At the WC level, MgCd3Sn2O8 in Pm (remark: doubtful: it includes the strain energy of another functional's geometry) shows an energy of mixing from Cd2SnO4 and Mg2SnO4 in the Pbam structure of 10.82 meV/atom.